orthorhombic CaHfO₃ (Pnma, orthorhombic) was studied in r2SCAN shifted to the HSE06 gap, where its refractive index at 589 nm (along a) equals 1.99, its refractive index at 589 nm (along b) equals 1.98 and its refractive index at 589 nm (along c) equals 1.99.
Within r2SCAN+U shifted to the HSE06 gap, Nd₂NiMnO₆ double perovskite is found to have a refractive index at long wavelengths of 2.35, an electronic permittivity of 5.50, a refractive index at 589 nm of 2.48, a birefringence at long wavelengths of 0.029, a birefringence at 589 nm of 0.033 and a Abbe number of 11.
ordered Mg₂.₅Zn₀.₅Ga (P6₃/mmc, hexagonal) was studied in r2SCAN, where its interband ε2 (3 eV) equals 11 and its interband ε2 (5 eV) equals 2.1.
Ta4Pt5Sn5 (I-4) was studied in r2SCAN, where its hole mass (in the ab plane) equals 4.2 m_e and its hole mass (along c) equals 0.67 m_e.
Within r2SCAN, Eu2MgNbO6 (P21/c) is found to have a net moment of 1.30 μB/atom.
Within r2SCAN, N4 Ta1 Ti4 (I4/m, tetragonal) is found to have an interband ε2 (0.5 eV) of 61, an interband ε2 (0.75 eV) of 57, an interband ε2 (1 eV) of 41, an interband ε2 (1.25 eV) of 36, an interband ε2 (1.5 eV) of 31 and an interband ε2 (2 eV) of 27.
Within r2SCAN, Bi1 Sc2 (I4/mmm, tetragonal) is found to have a mean Bader charge (Sc) of 1.04 e and a mean Bader charge (Bi) of -2.09 e.
Within r2SCAN, F6 Ga1 Pt1 (P1̄, triclinic) is found to have a mean electron mass of 4.80 m_e.
KCaMnBr6 (P-31c) was studied in r2SCAN+U+rVV10, where its field gradient Vzz (Br) equals 25.7 ×10²¹ V/m², its field gradient's asymmetry (Br) equals 0.37, its quadrupole coupling size (Br) equals 192 MHz and its highest NQR line (Br) equals 97.9 MHz.
Within HSE06, Ni1 O10 P2 Ti2 (P2₁/c, monoclinic) is found to have a theoretical band gap of 4.55 eV.
Mn2 Ni9 Ta1 (P4/mmm, tetragonal) was studied in r2SCAN, where its states at the Fermi level equals 0.50 per eV per atom.
Within r2SCAN+U, Ca1 Fe1 La1 Mn1 O6 (Pc, monoclinic) is found to have a volume of 11.3 Å³/atom.
Ca1 La2 Sn1 (P4/mmm, tetragonal) was studied in r2SCAN, where its energy of formation equals -0.49 eV/atom.
Al6 Au1 Ge4 Y2 (R3̄m, rhombohedral) was studied in r2SCAN, where its field gradient Vzz (Y) equals -0.12 ×10²¹ V/m² and its field gradient's asymmetry (Y) equals 0.00.
Within r2SCAN, Ba12 In1 Zn6 (Im3̄, cubic) is found to have a volume of 42.7 Å³/atom.
Within r2SCAN, Bi1 O6 P1 Zn2 (Pnma, orthorhombic) is found to have a bulk modulus of 112 GPa.